DFT results

Within PET-OMat-S (machine-learned potential), orthorhombic ordered NiGe0.5Si0.5 (space group Pmc2_1, #26) (remark: without LO-TO splitting) is found to have an ω_max(Γ) of 363 cm⁻¹.
Within MACE-MPA-0 (machine-learned potential), rhombohedral Fe2Ni3 (space group R-3m, #166) (remark: without LO-TO splitting) is found to have an ω_max(Γ) of 269 cm⁻¹.
Within PET-OMAD-S (machine-learned potential), PbSnSSe (space group P3m1) (remark: without LO-TO splitting) is found to have an ω_max(Γ) of 197 cm⁻¹.
rhombohedral Cd2HgZn2S5 (space group R3m, #160) was studied in Stillinger-Weber (force field) (remark: without LO-TO splitting), where its ω_max(Γ) equals 447 cm⁻¹.